Calculated properties

iron (space group Im-3m, No. 229), under [110] uniaxial tensile stress by RPBE (remark: functionals differ widely for this metal; past the first instability in PBEsol) -> true tensile stress (at 30% tensile strain) 30.2 GPa, true tensile stress (at 32.5% tensile strain) 30.4 GPa, true tensile stress (at 35% tensile strain) 30.3 GPa, true tensile stress (at 37.5% tensile strain) 29.9 GPa, true tensile stress (at 40% tensile strain) 29.3 GPa
beta-silicon nitride, complex of a titanium-on-silicon substitution and a carbon-on-silicon substitution, N↑ − N↓ equivalent to 1 μB at q = +1 and 0 μB at q = 0, higher-lying local minimum at q = 0 by r2SCAN + one-dimensional multiphonon theory with HSE06 coupling (remark: from an extrapolated curve; such values missed their lab check badly, and real capture can be far faster) -> direct multiphonon capture cross-section at 300 K (hole capture at charge 0) 9.1e-15 cm²
α-cristobalite SiO2(101) with 4.9 single silanols per nm², band of the O-H stretch of weakly hydrogen-bonded OH bonded to Si (mixed with the O-H stretch of hydrogen-bonded OH bonded to Hf; one mode per cell) at the reacting site after the step O-HfBr3* + H2O → O-HfBr2(OH)* + HBr (earlier: HfBr4 binds at O-H and loses Br as HBr), 1.6 nm² cell by DFT-PBEsol (remark: not checked against measurements; the product may have lower forms; rough, from few k-points) -> infrared intensity (per cell, summed over both in-plane directions) 390 km/mol
H3PO4-mediated Al–N bond scission in the AlN model cluster Al(OH)F(H2O)-NHAl(OH)2(H2O) in water, plus 3 explicit H2O, etchant conc. 1 M, route beginning with attachment of the incoming group to the metal by ωB97M-V/SMD//B3LYP-D4 (remark: this method missed its lab check; rough, as its top isn't a saddle; the metal has fewer neighbors than in many solids, so may react far more easily than its film; the metal may hold too few waters; ωB97M-V's barriers on metals are below measured ones; forms with a further bridge, which can be much lower, were left out) -> Gibbs energy barrier at 25 °C (largest rise from the reactants or any minimum reached first) 68.1 kJ/mol, log10 of the Eyring rate per bond in s⁻¹ (25 °C, 1 mol/L of etchant) 0.9
interstitial H in amorphous In-Ga oxide (In:Ga = 1:2), mean over samples by HISS + transition-state theory with r2SCAN prefactors (remark: a learned potential made the glass; the activation energy is too high, to judge by measurements) -> log10 of the defect's diffusivity in cm²/s (at 100 °C, Fermi level at the conduction band minimum, with trapping at charge -1) -20.3, log10 of the defect's diffusivity in cm²/s (at 200 °C, Fermi level at the conduction band minimum, with trapping at charge -1) -16.3, log10 of the defect's diffusivity in cm²/s (at 300 °C, Fermi level at the conduction band minimum, with trapping at charge -1) -13.7, log10 of the defect's diffusivity in cm²/s (at 400 °C, Fermi level at the conduction band minimum, with trapping at charge -1) -11.8
rhombohedral bismuth selenide, vanadium-on-bismuth substitution by r2SCAN+rVV10 with HSE06 band edges (remark: a charge may not be stable; this method missed its lab check) -> highest stable charge 1 e
pristine (110) surface of rutile TiO2, ordered monolayer of the sulfonic acid C10H5F17O3S (R-SO3H → RSO3* + H*, R = 1H,1H,2H,2H-perfluorodecyl, H* on a surface anion), 3.49 × 10¹⁴ molecules/cm², 2 per cell by rev-vdW-DF2 (remark: not checked against measurements; sensitive to the slab's thickness) -> reaction energy per molecule (from the uncoated surface and the gas, negative if favourable) -2.42 eV, reaction energy per area (from the uncoated surface and the gas, negative if favourable) -8.4 eV/nm²
amorphous HfO2, reaction Hf-O + H2S → Hf-SH + H-O of one molecule with one Hf-O bond, at one 2.12 Å bond picked for a low transition state, with the attacked Hf bonded to 7 O, and the leaving O to 3 Hf at angles of 103° and 141° to the bond by PBE0-D3(BJ) on r2SCAN+rVV10 geometries (remark: a learned potential made the glass; the attacked bond doesn't fully break; a higher saddle may lie on the way) -> theoretical gap of the cell at Γ (at the transition state) 6.05 eV
Ir (space group Fm-3m), (650) surface, unreconstructed, vicinal to (110) by LDA on rescaled PBEsol geometries (remark: not checked against measurements) -> surface energy 3.57 J/m2
Sb on W's site in amorphous W50Si20N30, mean over sites by RPBE on r2SCAN geometries (remark: not checked against measurements; a learned potential made the glass; only 1 site gave a value; sites were chosen for an easy hop of the host's atom) -> barrier to hop into a neighbouring W vacancy 1.07 eV
zinc-blende ZnS (space group F-43m), Sn on S's site by DD-RSH-CAM -> distance from the Sn atom to its nearest neighbour, Zn (charge 0) 2.50 Å, displacement of the Sn atom from the lattice site (charge 0) 0.04 Å, distance from the Sn atom to its nearest neighbour, Zn (charge -1) 2.45 Å, displacement of the Sn atom from the lattice site (charge -1) 0.07 Å, distance from the Sn atom to its nearest neighbour, Zn (charge -2) 2.42 Å, displacement of the Sn atom from the lattice site (charge -2) 0.06 Å
Si0.5Ge0.5(100)-(2×1), with one H on each dimer atom, then modified (H replaced by F: 4.9 per nm²), recoil ejection of SiF2 from the surface, kick along the outward normal to the group SiF2 as a whole, which has 2 Si-Si bonds to the surface and whose Si lies 3.01 Å below the highest atom, 1.22 nm² cell at 0 K, one trajectory after a recoil of 5.502 eV by r2SCAN molecular dynamics -> gain in potential energy (at 488.8 fs) 4.32 eV, gain in potential energy (at 572.8 fs) 4.18 eV, gain in potential energy (at 652.3 fs) 4.44 eV
the third transition state in the aqueous cleavage of the B-O bond of B(OH)2-OSi(OH)3 (a cluster model of borosilicate glass) by HF, 1 further explicit water, etchant at 1 mol/L, associative path; at this point: 2 H transfers by B3LYP-D4/C-PCM -> B-O distance (bond to the leaving group) 1.537 Å, magnitude of the imaginary frequency 202 cm-1
H at the Σ7 (321)[-111] symmetric tilt grain boundary in bcc W, 1.06 solute atoms per nm² by RPBE (remark: the same calculation in r2SCAN missed its lab check) -> segregation energy from its most stable site in bulk W (negative if bound) (most stable site) -0.96 eV
clean Si(001)-(2×1) surface, band of the rock of PH2 bonded to Si (one mode per cell) at the reacting site after the step PH3(g) → PH2* + H* (at the two atoms of one dimer (bare Si and bare C)), cell area 2.4 nm² by r2SCAN+rVV10 (remark: not checked against measurements; the product may have lower forms) -> infrared intensity (per cell, field normal to the surface) 0.2 km/mol
OsAl (space group Pm-3m), dissolved Pt, rich limits set by the pure elements or spontaneous vacancies, ignoring other compounds by PBEsol on r2SCAN geometries (remark: the same calculation in r2SCAN missed its lab check; this route is in doubt) -> equilibrium activation energy of diffusion by Os vacancies, from its most stable site (Os-rich) 4.38 eV, equilibrium activation energy of diffusion by Al vacancies, from its most stable site (Os-rich) 8.55 eV, equilibrium activation energy of diffusion by Os vacancies, from its most stable site (Al-rich) 3.68 eV, equilibrium activation energy of diffusion by Al vacancies, from its most stable site (Al-rich) 10.66 eV